{"compound": "α-Al2O3(0001) slab with a fluorinated surface holding 15.3 F per nm²", "system": "ligand transfer F* + Ga(NMe2)3 → NMe2* + GaF(NMe2)2, which hands NMe2 to a top Al atom (originally bonded to 3 O and 3 F), surface area of 1.37 nm² per cell", "method": "r2SCAN+rVV10", "remark": "a surface atom is also pulled from its site; the product has a lower form", "bond distance of the new N–Al bond in the final state [Å]": 1.74}